Calculated properties

- Cs₂LiVCl₆ (P3̄m1, trigonal): HSE computed direct gap E_g^dir 3.16 eV
- TbPdSn (Pnma): r²SCAN electronic density of states at the Fermi level N(E_F) 0.45 per eV per atom
- PrGdCu₂O₂S₂ (P4mm, tetragonal): r²SCAN formation enthalpy -2.18 eV atom⁻¹
- RbTlSrCl₆ (P3̄1c, trigonal): r2SCAN+rVV10 in-plane (ab) hole effective mass 30 m₀, m*_h,∥c 8.8 m₀
- Sr₃CaZn (C2/m, monoclinic): r²SCAN saturation magnetization 0.005 T, DOS spin polarization at E_F 9 %
- CsPu2F7 (Cmmm): r2SCAN+U computed energy gap 2.17 eV
- MnWO4 (Cmcm): r2SCAN+U magnetic moment per atom 0.00 μB/atom
- TaNiCu (P-6m2): r²SCAN small-sphere absorption in water over the 400–700 nm range 9.0 μm²/μm³, small-sphere absorption in water over the 700–1350 nm range 5.2 μm²/μm³